First-principles data

compound & symmetry & functional & remark & total magnetic moment per atom [μB per atom] \\
\hline
Ga2MoO6 & P2/c & r2SCAN & - & 0.00 \\
Fe4CoNiPd2Al8 & I4/mmm & r2SCAN & - & 0.16 \\
CaCl2F8 & C2/c & r2SCAN & - & 0.00 \\
ZrTa2Ge3 & P1 & r2SCAN & - & 0.00 \\
AsTeO4Br & P2_1 & r²SCAN+rVV10 & - & 0.00 \\
Sr3BiMn2Ti2O12 & Cc & r2SCAN & - & 0.35 \\
Ba5Ir2O10 & C2221 & r2SCAN & - & 0.00 \\
Bi2Sb2Te3 & R-3m & rev-vdW-DF2 & - & 0.00 \\
Zn2AlO2(AsO4) & Aem2 & r²SCAN+rVV10 & - & 0.00 \\
GaAl2V3O12 & P-1 & HSE06 & - & 0.00 \\
Sc4MgSi2 & Ibam & r2SCAN & the magnetic order is undecided & 0.00 \\
titanium diphosphide & Pnma & r²SCAN+rVV10 & - & 0.00 \\
BaTiAs2 & Cmce & r2SCAN & - & 0.00 \\
Mo4B & P4/nbm & r2SCAN & - & 0.00 \\
La2NbO4 & Ama2 & r²SCAN+rVV10 & - & 0.00 \\
KCu2Cl4F & P2_1/m & r2SCAN & - & 0.00 \\